DFT results

compound, space group, method, shortest Ir–O bond length [Å], shortest Ca–O bond length [Å]
CaIrO3, Pnma, DFT (r2SCAN), 2.01, 2.26